First-principles data

Crystal & Space group & System & Functional & Result \\
\hline
Ti$_{6}$Al$_{4}$Bi & P4/nmm & - & r²SCAN & mean surface energy of the equilibrium shape 1.10 J/m²; share of the equilibrium shape on its main form of face 52 %; elongation of the equilibrium shape 1 \\
CsTaW$_{8}$Se$_{6}$S$_{12}$ & P6$_{3}$/mmc & - & r2SCAN+rVV10 & mean surface energy of the equilibrium shape 0.30 J/m²; share of the equilibrium shape on its main form of face 73 %; flatness of the equilibrium shape 7.75; elongation of the equilibrium shape 1; formation energy of a 5 nm particle -0.775 eV per atom \\
NbMn$_{2}$Co$_{4}$Sb$_{4}$ & P4/mmm & - & r²SCAN & mean surface energy of the equilibrium shape 0.65 J/m²; share of the equilibrium shape on its main form of face 60 %; flatness of the equilibrium shape 1; elongation of the equilibrium shape 1.68; sphericity of the equilibrium shape 0.86; formation energy of a 5 nm particle 0.087 eV per atom \\
In$_{5}$Se$_{7}$ & R$\bar{3}$ & - & r2SCAN+rVV10 & mean surface energy of the equilibrium shape 0.28 J/m²; share of the equilibrium shape on its main form of face 51 %; flatness of the equilibrium shape 3.24; elongation of the equilibrium shape 1; formation energy of a 5 nm particle -0.574 eV per atom \\
Y$_{3}$Si$_{2}$As & Pmmn & - & r²SCAN & mean surface energy of the equilibrium shape 0.93 J/m²; flatness of the equilibrium shape 1.1; elongation of the equilibrium shape 1.09; sphericity of the equilibrium shape 0.85; formation energy of a 5 nm particle -0.991 eV per atom \\
Ti$_{4}$TaC$_{4}$ & I4/m & face: (0 0 1) & r²SCAN & mean surface energy of the equilibrium shape 2.04 J/m²; share of the equilibrium shape on its main form of face 63 %; flatness of the equilibrium shape 1.14; elongation of the equilibrium shape 1; sphericity of the equilibrium shape 0.82; formation energy of a 5 nm particle -0.681 eV per atom \\
Mn$_{4}$Rh$_{3}$Pd$_{2}$Cd$_{3}$ & P4/mmm & - & r²SCAN & mean surface energy of the equilibrium shape 1.08 J/m²; share of the equilibrium shape on its main form of face 47 %; flatness of the equilibrium shape 2.14; elongation of the equilibrium shape 1; sphericity of the equilibrium shape 0.84; formation energy of a 5 nm particle -0.214 eV per atom \\
SbP4 & P2/m & - & r2SCAN+rVV10 & mean surface energy of the equilibrium shape 0.39 J/m²; share of the equilibrium shape on its main form of face 23 %; flatness of the equilibrium shape 1.87; elongation of the equilibrium shape 1.53; sphericity of the equilibrium shape 0.81; formation energy of a 5 nm particle 0.138 eV per atom \\